Calculated properties

r2SCAN meta-GGA predicts that V₅Te₄ (space group No. 87) (at 1.5 GPa) (remark: doubtful) has a lattice constant a of 10.13 Å, a lattice constant c of 3.928 Å, a density of 6.298 g/cm³, a mean distance to the nearest neighbour of 2.786 Å, a shortest distance from V to its first shell of neighbours of 2.781 Å and a longest distance from V to its first shell of neighbours of 2.875 Å.
r2SCAN meta-GGA predicts that CoNi3 (space group P-6m2) has a lattice constant a of 2.460 Å, a lattice constant c of 8.072 Å, a density of 9.223 g/cm³, a mean distance to the nearest neighbour of 2.457 Å, a shortest distance from Ni to its first shell of neighbours of 2.456 Å and a longest distance from Ni to its first shell of neighbours of 2.479 Å.
PBE+U predicts that LiMn₃Zn₂O₈ (space group No. 15) has a lattice constant a of 10.24 Å, a lattice constant b of 6.016 Å, a lattice constant c of 10.04 Å and a β of the conventional cell of 108.5 °.
r2SCAN meta-GGA gives Cu₂HgSiS₄ (space group No. 121) a lattice constant a of 5.469 Å, a lattice constant c of 10.27 Å, a density of 5.231 g/cm³ and a mean distance to the nearest neighbour of 2.239 Å. In experiments on Cu2HgSiS4 (orthorhombic, Pmn21), the density is 5.2271 g/cm³ (X-ray density).
r2SCAN meta-GGA predicts that Hf9Ta2NbO3 (space group P-3m1) (-0.75% uniaxial strain along [0001]) has a lattice constant a of 6.270 Å, a lattice constant c of 7.615 Å, a density of 13.51 g/cm³, a mean distance to the nearest neighbour of 2.391 Å, a shortest distance from O to its first shell of neighbours of 2.209 Å and a longest distance from O to its first shell of neighbours of 2.212 Å.
DFT (PBEsol) predicts that Na₂Ga₂SeTe₃ (space group No. 42) (+1.2% biaxial strain in the (010) plane) has a lattice constant a of 6.733 Å, a lattice constant b of 11.28 Å, a lattice constant c of 11.35 Å, a density of 4.986 g/cm³, a mean distance to the nearest neighbour of 2.756 Å and a shortest distance from Ga to its first shell of neighbours of 2.456 Å.
HSE06+D3 predicts that C₁₄H₁₄N₄O₄ (space group No. 2) has a lattice constant a of 4.674 Å, a lattice constant c of 8.961 Å, a density of 1.477 g/cm³, a mean distance to the nearest neighbour of 1.133 Å and a longest distance from H to its first shell of neighbours of 1.093 Å.
r2SCAN meta-GGA gives CaWO₄ (space group No. 88) (+1.5% uniaxial strain along [001]) a lattice constant a of 5.241 Å, a lattice constant c of 11.53 Å, a density of 6.037 g/cm³, a mean distance to the nearest neighbour of 1.910 Å, a shortest distance from O to its first shell of neighbours of 1.799 Å and a longest distance from O to its first shell of neighbours of 1.799 Å. When unstrained CaWO4 (scheelite, I41/a) is measured, a = 5.243, c = 11.374 Å and the density is 6.1 g/cm³ (single crystal).